First-principles data

compound	symmetry	functional	result
KSrWMoO6	F-43m	r²SCAN+U	density 6.50 g/cm³; energy above competing phases -24 meV/atom
SbTe	P$\bar{3}$m1	vdW-DF-cx	density 6.56 g/cm³; energy above competing phases 2 meV/atom; states at Fermi level 0.03 per eV per atom
Hf4Ta2V7Mo5	C2/m	GGA-PBE	density 10.60 g/cm³; energy above competing phases 8 meV/atom; cohesive energy 6.31 eV/atom; states at Fermi level 1.01 per eV per atom
Sr$_2$BC$_2$N$_2$(CN)	P2$_1$/m	r²SCAN	density 3.00 g/cm³; cohesive energy 5.63 eV/atom